| Crystal | Space group | System | Method | Remark | Result |
|---|---|---|---|---|---|
| aqueous Si(SiH$_3$)$_3$–F + H$_3$O⁺ acid hydrolysis reaction (Si–F cleavage, cluster model of Si following a halogen etch) | - | with 4 extra explicit water molecules and 1 M etchant, via an associative route | r2SCAN-D4/SMD//B3LYP-D4 | this method missed its lab check; no saddle was found, so a constrained structure stands in for it; probably too high, as the hydronium must stay beside the bond | Gibbs energy of the first transition state relative to the separated reactants (Si-O forms, 25 °C) 77.3 kJ/mol |
| amorphous mixed oxide of indium, gallium and zinc in the atomic proportions 4:1:1 | - | O atom (bonded to 4 In; 3.50 Å from the defect) at interstitial H (charge -1; as H on metal; nearest metals Ga at 1.6 Å, In at 2.0 Å, In at 3.1 Å, In at 3.3 Å and In at 3.4 Å) | LAK on r2SCAN geometries | such values missed their lab check; a learned potential made the glass; usually not the lowest form at this charge; includes a lasting rearrangement of the glass; the sign means little, as η is near 1 | quadrupole coupling C_Q of ¹⁷O -2.00 MHz |
| hydroxylated monoclinic HfO$_2$($\bar{1}$11) slab carrying 2.3 bridging and 2.3 terminal OH groups per square nanometer | - | band of the bend of OH bonded to two Hf (mixed with the Hf-O stretch of OH bonded to two Hf; the 4th highest in wavenumber of 4 such; one mode per cell) at the reacting site after the step O-HfCl3* + H2O → O-HfCl2(OH)* + HCl (earlier: HfCl4 binds at O-H and loses Cl as HCl), 1.3 nm² supercell | DFT (PBEsol) | not checked against measurements; the product may have lower forms | infrared intensity (per cell, field normal to the surface) 27 km/mol |
| beta-silicon nitride | P6$_3$/m | Ge–Ge complex (Ge$_\text{Si}$–Ge$_\text{Si}$), total magnetic moment 1 μB for q = -1 and 0 μB for q = -2, metastable configuration at q = -1 | HSE06 hybrid DFT | it has rearranged away from the named sites; one charge is never the lowest (negative U); such barriers missed their lab check, and real ones can be far lower | classical capture barrier from the configuration-coordinate curves (electron capture at charge -1) 0.13 eV; Marcus capture barrier (electron capture at charge -1) 0.27 eV; Marcus capture barrier (hole capture at charge -2) 0.63 eV |
| α-cristobalite SiO$_2$(101) surface with 4.9 single silanol groups per nm² | - | band of the torsion of OH bonded to Si (one mode per cell) at the reacting site before the step Hf-O-H* + SiH(NMe2)3 → Hf-O-SiH(NMe2)2* + HNMe2 (earlier: HfCl4 binds at O-H and loses Cl as HCl, then H2O replaces the grafted group's Cl with OH, releasing HCl (three times)), 1.6 nm² supercell | DFT (PBEsol) | such values missed their lab check in r2SCAN+rVV10 | harmonic wavenumber 870 cm-1 |
| molybdenum disilicide | I4/mmm | S trapped at a vacancy of Si, S coordinated by 5 Mo and 9 Si | r2SCAN meta-GGA | - | vibrational energy ħω of S in the fixed host (lowest of three modes) 37 meV; vibrational energy ħω of S in the fixed host (middle of three modes) 38 meV; vibrational energy ħω of S in the fixed host (highest of three modes) 38 meV |
| elementary step Al(acac)(CH$_3$CH(CH$_2$)CH$_3$)2* → Al(acac)(CH$_3$CH(CH$_2$)CH$_3$)* + CH$_3$CH(CH$_2$)CH$_3$* over RuAl(110) with mixed Al/Ru termination | - | acac: acetylacetonate | rev-vdW-DF2 | this method missed its lab check | activation barrier from the adsorbed reactant 0.60 eV; energy of the transition state relative to the gas-phase reactant -1.87 eV |
| amorphous Ga-Zn mixed oxide with a molar Ga-to-Zn ratio of 2:1 | - | Ga atom (neighbours O at 1.90, 1.92, 1.93, 1.97 and 2.00 Å; nearest metal Zn at 2.96 Å; 3.78 Å from the defect) at an O vacancy (charge +2; the missing O was bonded to 2 Ga and 1 Zn; nearest metals Zn at 1.7 Å, Ga at 2.2 Å, Ga at 2.6 Å, Ga at 3.1 Å and Zn at 3.1 Å) | r2SCAN meta-GGA | not checked against measurements; a learned potential made the glass; includes a lasting rearrangement of the glass; without the cell's charged background, about 0.2 eV higher per unit of positive charge; with the core hole its sign may differ | initial-state Ga 1s binding-energy shift (relative to its element's mean in the defect-free film) -0.12 eV; initial-state Ga 1s binding-energy shift (relative to the same atom without the defect) -0.46 eV |
| Ru(0001) with no preadsorbed species | - | band of the antisymmetric deformation of CH3 bonded to Ru and Si (the lower in wavenumber of 2 such; 2 modes per cell) at the reacting site before the step SiMe3* → SiMe2* + Me* (earlier: SiMe3(NMe2) dissociates at its bond to NMe2), 1.0 nm² supercell | rev-vdW-DF2 | not checked against measurements | infrared intensity (per cell, field normal to the surface) 0.7 km/mol |
| Ge dangling bond with two Ge and one O back bonds near the Ge(001)/SiO$_2$ interface | - | 0.6 Å into the Ge from interface 1, total charge 0, reaction: Ge• + NH3 → Ge-NH2 + H | r2SCAN+rVV10 + transition-state theory with a kT/h prefactor | one path at one site in one model; the bonds that change differ from those named; the released atom ends up bonded, not free; not checked against measurements | log10 of the zero-point-corrected reverse rate per second (at 125 °C) 9.7; log10 of the zero-point-corrected reverse rate per second (at 400 °C) 11.2 |
| ordered Hf$_{0.5}$Zr$_{0.5}$O$_2$ | Pc | La–Sc complex (La$_\text{Hf}$–Sc$_\text{Hf}$), polar orthorhombic phase, Hf and Zr in alternate (001) planes, charge -1, spin 1/2, about C1 symmetry, nucleus: Zr with 7 O at 2.03 to 2.30 Å, 3.96 Å from the atom with the most spin | DD-PBE0 on HSE06 geometries | this charge is never the stable one; the isotropic part lacks core polarization | axial ⁹¹Zr hyperfine coupling b (A∥ = a + 2b) -5.56 MHz |
| reaction Mo((CH$_3$)$_3$CN)2(N(CH$_3$)$_2$)2* → Mo((CH$_3$)$_3$CN)2(CH$_3$NCH$_2$)(N(CH$_3$)$_2$)* + H* on Mo(321) precovered with 9.0 NH per nm² | - | 1.67 nm² surface supercell | harmonic transition-state theory on rev-vdW-DF2 | this method missed its lab check on clean surfaces' barriers; the layer rearranges into a higher form than its reference, and a lower one may exist; the search may have missed a lower arrangement of the layer; any barrier to entering the layer is left out; may be too fast, as any rise to the separated fragments isn't counted | log10 of the reaction probability per collision from the gas (300 °C, if the layer doesn't block it) 0.0 |
| α-alumina | R$\bar{3}$c | Ga–Zr complex (Ga$_\text{Al}$–Zr$_\text{Al}$), charge 0, spin 1/2, about C1 symmetry, nucleus: Ga with 6 O at 1.89 to 2.08 Å, part of the defect, 2.85 Å from the atom with the most spin | HSE06 hybrid DFT | this charge is never the stable one; the isotropic part lacks core polarization | principal ⁶⁹Ga hyperfine value (smallest in size) -6.74 MHz; principal ⁶⁹Ga hyperfine value (middle in size) -9.33 MHz; principal ⁶⁹Ga hyperfine value (largest in size) -9.46 MHz |
| palladium silicide | P$\bar{6}$2m | vacancy-mediated migration of Ge, substituting for Pd, as a complex with a vacant Pd site | optB86b-vdW on r2SCAN geometries | the same calculation in r2SCAN missed its lab check | activation energy of diffusion at a fixed vacancy concentration 0.76 eV |
| wurtzite gallium nitride | - | Mn–vacancy complex (Mn$_\text{Ga}$–Va$_\text{N}$), charge +1, spin 2, about Cs symmetry, nucleus: Ga with 4 N at 1.93 to 1.95 Å, 3.23 Å from the atom with the most spin, mean of 2 alike | PBEsol on HSE06 geometries | - | quadrupole coupling eQVzz/h of ⁶⁹Ga -4.16 MHz; net spin on the atom (in its Voronoi cell) 0.017 electrons |
| silicon carbide | P6$_3$mc | Nb on Si's site at the threading edge (a-type) dislocation, 4H, Burgers vector b = 1/3⟨11-20⟩, dislocation line ∥ [0001], (1$\bar{1}$00) glide plane, most stable core found, one defect every 10.1 Å along the dislocation | r2SCAN meta-GGA | - | distance from Nb to its nearest atom (in the bulk, charge +1) 2.02 Å; Löwdin charge of Nb (in the bulk, charge +1) 1.23 e |